{"formula": "the reaction Rh(C2H4)(Cp)* → Rh(C2H4)* + (Cp)* on Rh(211)", "xc": "harmonic transition-state theory on r2SCAN+rVV10//rev-vdW-DF2", "remark": "the same calculation in rev-vdW-DF2 missed its lab check on barriers; an adsorbate's ring lies on the surface, and has nearly left its metal; no saddle, as the path falls straight to the products; the slab's lower magnetic state isn't used", "log10(kf/s⁻¹) at 200 °C": 12.5, "log10(kf/s⁻¹) at 300 °C": 12.5, "log10(kf/s⁻¹) at 400 °C": 12.6}
{"formula": "the reaction Ru(Me-amd)2(CO)2* → Ru(Me-amd)2(CO)* + CO* on Ru(0001) precovered with 5.7 CO per nm²", "case": "1.59 nm² cell, Me-amd: N,N'-dimethylacetamidinate", "xc": "harmonic transition-state theory on RPBE//rev-vdW-DF2", "remark": "may be too fast, as any rise to the separated fragments isn't counted; the reactant is unbound in this method, so this means little", "log10(kf/s⁻¹) at 200 °C": 9.8, "log10(kf/s⁻¹) at 300 °C": 10.5, "log10(kf/s⁻¹) at 400 °C": 11.0}